RPBE gives Ge4 Ir1 Ni1 Pt2 (Pm, #6) (at 1.5 GPa) a DOS near EF (about ±0.2 eV) of 0.314 states/eV per atom.